DFT results

monoclinic C₈H₈FNO in Cc, #9 / r2SCAN+rVV10 / electron density of states mass 1.4 m_e / effective density of conduction states at 300 K 4.4e+19 per cm³ / distance to the next conduction band 0.34 eV / hole mass 3.5 m_e / hole density of states mass 8.9 m_e / effective density of valence states at 300 K 6.7e+20 per cm³
rhombohedral CaLa₂SnO₆ in R3, #146 / r2SCAN / calculated least direct gap 4.87 eV / calculated band gap with spin-orbit coupling 4.60 eV
Ca2CuTeO6 in P21/c / r2SCAN+U / volume 11.8 Å³ per atom
orthorhombic UNb₂O₇ in Cmcm, #63 / r2SCAN+U / mean Bader basin volume (U) 16.5 Å³ / mean Bader basin volume (Nb) 9.3 Å³ / mean Bader basin volume (O) 13.6 Å³
hexagonal Zr₂MnAl₃ in P6₃/mmc, #194 / r2SCAN / field gradient Vzz (Zr) 1.27 ×10²¹ V/m² / field gradient's asymmetry (Zr) 0.04 / quadrupole coupling size (Zr) 5.41 MHz / highest NQR line (Zr) 1.62 MHz / field gradient Vzz (Mn) 1.05 ×10²¹ V/m² / field gradient's asymmetry (Mn) 0.76
monoclinic CoNi₂ in Cm, #8 / r2SCAN / net magnetic moment 1.11 μB per atom
Ca2Pt3GeSi4 in P-4m2 / r2SCAN / reflectance (450 nm) 47 % / reflectance (550 nm) 55 % / reflectance (633 nm) 57 % / reflectance (650 nm) 58 %
monoclinic Ca₃Y₂UN₆ in C2/m, #12 / r2SCAN / mean electron effective mass 4.20 electron masses